Computed values

CaCuIn<sub>2</sub> (space group Cmcm) by PBEsol -> lowest optical phonon at the zone centre (negative if imaginary) 68.36 cm⁻¹
Pd<sub>4</sub>SnBi (space group F-43m) by r²SCAN -> lowest optical phonon at the zone centre (negative if imaginary) -93.77 cm⁻¹
LuTaN<sub>2</sub>O (space group Pmc2<sub>1</sub>), using the LaTaN<sub>2</sub>O cell parameters by r²SCAN -> lowest optical phonon at the zone centre (negative if imaginary) 59.84 cm⁻¹
VIr<sub>2</sub>Zn (space group P4/mmm), +2% (001) biaxial strain, out-of-plane dimension fixed by r²SCAN -> lowest optical phonon at the zone centre (negative if imaginary) 75.26 cm⁻¹
SrAgO<sub>2</sub> (space group P4/mmm) by PBEsol -> lowest optical phonon at the zone centre (negative if imaginary) 93.06 cm⁻¹, resistivity from phonons at 300 K (in the basal plane) 8.252 μΩ cm, resistivity from phonons at 300 K (along c) 341.0 μΩ cm, electron-phonon coupling constant λ 0.208, electrons' mean free path at 300 K 17.96 nm
ordered Mg<sub>0.4</sub>Cd<sub>0.6</sub>S<sub>0.6</sub>Se<sub>0.4</sub> (space group R3m), biaxial ε<sub>∥</sub> = +3%, (0001) plane by PBEsol -> lowest optical phonon at the zone centre (negative if imaginary) 28.60 cm⁻¹
Ta<sub>2</sub>Cu (space group I4/mmm), using the Ta<sub>2</sub>Pt cell parameters by N12 -> lowest optical phonon at the zone centre (negative if imaginary) 95.17 cm⁻¹
Sc<sub>2</sub>GeSe (space group R-3m), under +2.25% shear between [0001] and [1-100] by HISS -> lowest optical phonon at the zone centre (negative if imaginary) 133.2 cm⁻¹
ScPtPd<sub>2</sub> (space group P4/mmm), at p = 5 GPa by HSE06 -> lowest optical phonon at the zone centre (negative if imaginary) 131.2 cm⁻¹
RuSn (space group P63/mmc) by PBEsol -> lowest optical phonon at the zone centre (negative if imaginary) 123.7 cm⁻¹
N (space group P6<sub>3</sub>/mmc), +1.5% [11-20] uniaxial strain by LDA -> lowest optical phonon at the zone centre (negative if imaginary) -64.56 cm⁻¹
TiTa<sub>5</sub>C<sub>6</sub> (space group P-3m1) by PET-OMat-S (machine-learned potential) -> lowest optical phonon at the zone centre (negative if imaginary) 70.41 cm⁻¹
Ba<sub>4</sub>N<sub>2</sub>HI (space group R-3m), +1.5% [0001] uniaxial strain by PBEsol -> lowest optical phonon at the zone centre (negative if imaginary) 20.53 cm⁻¹
Ca<sub>2</sub>MgSe<sub>3</sub> (space group Immm) by PBEsol -> lowest optical phonon at the zone centre (negative if imaginary) 89.20 cm⁻¹, mean electronic relative permittivity 6.150, onset of strong absorption (10 per μm) 3.280 eV, reflectance at 589 nm 22.95 %, refractive index at 589 nm 2.840, extinction coefficient at 589 nm 0.000
ordered In<sub>0.2</sub>Ga<sub>0.8</sub>P<sub>0.4</sub>Sb<sub>0.6</sub> (space group I-4m2) by r²SCAN -> lowest optical phonon at the zone centre (negative if imaginary) 33.91 cm⁻¹
Zr<sub>2</sub>PtH<sub>2</sub> (space group I4/mmm) by HSE06 -> lowest optical phonon at the zone centre (negative if imaginary) 107.2 cm⁻¹
Mo<sub>3</sub>Ni (space group Pm-3n) by PET-OMat-S (machine-learned potential) -> lowest optical phonon at the zone centre (negative if imaginary) 105.5 cm⁻¹
Pd5Pb (space group R32) by r²SCAN -> lowest optical phonon at the zone centre (negative if imaginary) 61.52 cm⁻¹
RbHS (space group P2<sub>1</sub>/m), biaxial ε<sub>∥</sub> = -0.75%, (010) plane by PBEsol -> lowest optical phonon at the zone centre (negative if imaginary) 29.21 cm⁻¹, mean electronic relative permittivity 2.929, long-wavelength refractive index (mean over directions) 1.711
CsK<sub>2</sub>As (space group Fm-3m) by r²SCAN -> lowest optical phonon at the zone centre (negative if imaginary) 58.38 cm⁻¹
CdThF6 (space group Fm-3m), on the lattice of CaThF6 by HSE06 -> lowest optical phonon at the zone centre (negative if imaginary) 51.54 cm⁻¹
ZnCN<sub>2</sub> (space group I-42d), at p = 6 GPa by PBEsol -> lowest optical phonon at the zone centre (negative if imaginary) 45.57 cm⁻¹
Ti<sub>4</sub>Cr (space group I4/m), biaxial ε<sub>∥</sub> = -1.5%, (001) plane by r²SCAN -> lowest optical phonon at the zone centre (negative if imaginary) 37.11 cm⁻¹
BaNiSn<sub>2</sub> (space group R-3m), using the BaPdSn<sub>2</sub> cell parameters by r²SCAN -> lowest optical phonon at the zone centre (negative if imaginary) 77.38 cm⁻¹, resistivity from phonons at 300 K (in the basal plane) 22.84 μΩ cm, resistivity from phonons at 300 K (along c) 52.22 μΩ cm, electron-phonon coupling constant λ 0.288, electrons' mean free path at 300 K 8.953 nm